formula  space group  case  functional  result
VMo3Ge4Si4  No. 44  -  GGA-PBEsol  formation energy -0.38 eV/atom
Fe2SeTe  P4mm  -1.2% biaxial strain in the (001) plane  r2SCAN+rVV10  density of states within about 0.2 eV of the Fermi level 0.601 states/eV per atom; mean Fermi velocity 3.475 10⁵ m/s; spin polarisation near the Fermi level 44.66 %; largest spin moment on one atom 2.490 μB